| compound | symmetry | case | functional | remark | result | expt. |
|---|---|---|---|---|---|---|
| BaAgZn2 | R-3m | - | PBEsol | - | lowest optical phonon at the zone centre (negative if imaginary) 50.30 cm⁻¹; resistivity from phonons at 300 K (in the basal plane) 28.80 μΩ cm; resistivity from phonons at 300 K (along c) 71.57 μΩ cm; electron-phonon coupling constant λ 0.733; electrons' mean free path at 300 K 4.011 nm | - |
| CsLi2As | R-3m | - | r2SCAN | - | hole mass (harmonic mean over directions) 0.428 m_e | - |
| NiZnGa | P4_2/mmc | - | PBEsol | - | calculated band gap 0.00 eV | - |
| MgHgZn2S4 | R3m | -2.4% biaxial strain in the (0001) plane | r2SCAN | - | lowest optical phonon at the zone centre (negative if imaginary) 27.99 cm⁻¹ | - |
| V3Zn6Al2Ga | C2/m | biaxial ε∥ = -0.75%, (001) plane | optB86b-vdW | - | density of states within about 0.4 eV of the Fermi level 0.395 states/eV per atom | - |
| V4InZnC2 | P-6m2 | - | HSE06 | - | calculated band gap 0.00 eV | - |
| In3AlSb3As | Cm | -1% uniaxial strain along [100] | PBEsol | - | energy relative to the unstrained cell 0.591 meV/atom; uniaxial stress, positive in tension -0.600 GPa | - |
| Ga2BP3 | P3m1 | - | PBEsol | - | electron effective mass 0.38 m_e | - |
| eta-Ti3N2 | - | - | MACE-MPA-0 (machine-learned potential) | - | elastic constant C44 30.97 GPa; Poisson's ratio (Hill average) 0.333; longitudinal speed of sound in a polycrystal 7.692 km/s; transverse speed of sound in a polycrystal 3.846 km/s; elastic Debye temperature 573.4 K | - |
| MoAl3 | P6_3/mmc | - | HSE06 | - | calculated band gap 0.00 eV | MoAl3 (phase not stated): band gap 0 eV (metallic, no gap) |
| ordered HgPbTe1.5Se0.5 | Fmm2 | - | r2SCAN | - | density 6.699 g/cm³; mean distance to the nearest neighbour 2.834 Å; lattice constant a 9.331 Å; lattice constant b 9.644 Å; lattice constant c 14.08 Å; mean distance from Se to its 4 nearest neighbours 2.840 Å | - |
| Fe2P-type Pd2Ge | - | biaxial ε∥ = -3%, (0001) plane | HSE06 | without LO-TO splitting | highest zone-center phonon 258 cm-1 | - |
| MoFe3Si2 | P4/mmm | +1.6% uniaxial strain parallel to [001] | MS-B86bl | - | calculated band gap 0.00 eV | - |
| As3PSe6 | Pm | - | r2SCAN+D3(BJ) | doubtful: the gap is so narrow that the bands may be inverted | hole mass (harmonic mean over directions) 0.428 m_e | - |
| NiPtO3 | R-3 | - | r2SCAN | - | largest spin moment on one atom 1.622 μB | - |
| Ca2SnSe3 | P-3m1 | - | PBEsol | doubtful | static dielectric constant 24.6 | - |